With r²SCANh, we obtain for Cs2LiTaO4 (space group Pca21) (remark: without LO-TO splitting) a highest optical phonon frequency at Γ of 867 cm^-1.